DFT results

ThPb$_{5}$K$_{3}$F$_{17}$ (space group P1) was studied in r²SCAN, where its net magnetic moment μ equals 0.0 μB/atom.

Within r²SCAN, Ir$_{3}$Nb$_{2}$Zr$_{3}$ (space group P6$_{3}$/mcm) is found to have a net magnetic moment μ of 0.0 μB/atom.

Within r²SCAN+rVV10, AgTe$_{3}$ (space group R$\bar{3}$m) is found to have a net magnetic moment μ of 0.0 μB/atom.

Within r²SCAN, Mg$_{6}$GeN$_{2}$Se (space group Fm$\bar{3}$m) is found to have a net magnetic moment μ of 0.0 μB/atom.

CsAlO2 (space group Cmce) was studied in r²SCAN0, where its net magnetic moment μ equals 0.0 μB/atom.

Within r²SCAN+rVV10, Si$_{2}$S$_{3}$ (space group R$\bar{3}$) is found to have a net magnetic moment μ of 0.0 μB/atom.

Within r²SCAN+rVV10, Ca3PbTe4 (space group Pmmm) is found to have a net magnetic moment μ of 0.0 μB/atom.

Within r²SCAN, WTa$_{3}$O (space group P4/mmm) is found to have a net magnetic moment μ of 0.0 μB/atom.

Within r²SCAN+rVV10, In$_{4}$Ge$_{4}$Si$_{4}$AsP$_{3}$ (space group P2$_{1}$) is found to have a net magnetic moment μ of 0.0 μB/atom.

Within r²SCAN, Sn$_{2}$InSbO$_{8}$ (space group C2/m) is found to have a net magnetic moment μ of 0.0 μB/atom.

NaBa3RuS6 (space group R-3c) was studied in r²SCAN, where its net magnetic moment μ equals 0.0 μB/atom.

Within r²SCAN+rVV10, BPH$_{4}$ (space group Pmma) is found to have a net magnetic moment μ of 0.0 μB/atom.

MgLa$_{2}$GeO$_{6}$ (space group R$\bar{3}$) was studied in r²SCAN, where its net magnetic moment μ equals 0.0 μB/atom.

Within r²SCAN, PtMgH (space group P4/mmm) is found to have a net magnetic moment μ of 0.0 μB/atom.

Within r²SCAN+rVV10, InKP$_{2}$ (space group P2$_{1}$) is found to have a net magnetic moment μ of 0.0 μB/atom.

Within r²SCAN0, PbCs$_{2}$F$_{6}$ (space group P$\bar{3}$m1) is found to have a net magnetic moment μ of 0.0 μB/atom.

Within r²SCAN+rVV10, Ga2Si3Se2 (space group P-3m1) is found to have a net magnetic moment μ of 0.0 μB/atom.

Within r²SCAN, AlS (aluminium monosulfide) (space group P2/m) is found to have a net magnetic moment μ of 0.0 μB/atom.

NbZrAs (space group Pnma) was studied in r²SCAN, where its net magnetic moment μ equals 0.0 μB/atom.

Within r²SCAN, ZnSi$_{2}$Se (space group R3m) is found to have a net magnetic moment μ of 0.0 μB/atom.

Within r²SCAN, Cu$_{22}$OTe$_{16}$ (space group Cm) is found to have a net magnetic moment μ of 0.0 μB/atom.

CuBaPH (space group P4/nmm) was studied in r²SCAN+rVV10, where its net magnetic moment μ equals 0.0 μB/atom.

Li$_{18}$ZnNi$_{3}$Mn$_{4}$C$_{8}$O$_{24}$F$_{18}$ (space group P$\bar{1}$) was studied in r²SCAN (remark: the magnetic order is undecided), where its net magnetic moment μ equals 0.0 μB/atom.

CaRhH3 (space group Pm-3m) was studied in GGA-PBEsol, where its net magnetic moment μ equals 0.0 μB/atom.